Calculated properties

## the reaction MoO2Br2* → MoO2Br* + Br* on Si-terminated Mo3Si(110) precovered with 14.8 H per nm², 1.35 nm² cell
harmonic transition-state theory on RPBE//rev-vdW-DF2 results
remark: the barrier may be too high, as the path starts above the reactants' lowest state; the layer rearranges into a higher form than its reference, and a lower one may exist; may be too fast, as any rise to the separated fragments isn't counted
log10 of the reaction probability per collision from the gas (300 °C, if the layer doesn't block it): -7.8

## amorphous Ga-Zn oxide (Ga:Zn = 1:1), O atom (bonded to 4 Zn; 3.73 Å from the defect) at an O vacancy holding two H (charge +2; as one H on metal and a hydroxyl; the missing O was bonded to 1 Ga and 2 Zn; nearest metals Ga at 1.7 Å, Zn at 2.1 Å, Zn at 2.1 Å, Zn at 2.9 Å and Zn at 3.8 Å)
HSE06 on r2SCAN geometries results
remark: such values missed their lab check; a learned potential made the glass
quadrupole coupling C_Q of ¹⁷O: 1.86 MHz

## InGaZnO4 (amorphous, quench rate = 3 K/ps), O atom (bonded to 1 In and 3 Zn at 1.95 to 2.12 Å), quenched sample no. 6, free of defects
r2SCAN with semicore states results
remark: such values missed their lab check; a learned potential made the glass
quadrupole coupling C_Q of ¹⁷O: 1.73 MHz

## the gas-phase ligand exchange RhCl3 + GeH4 → RhHCl2 + GeH3Cl
CCSD(T)//ωB97X-D3(BJ) results
remark: not checked against measurements; a ground state's spin is unsure; a lower saddle may exist; its basis overbinds saddles with such heavy atoms, so the barrier is probably too low
transition-state enthalpy at 298 K (relative to the separated reactants, singlet path, step 1 of 2): -49.6 kJ/mol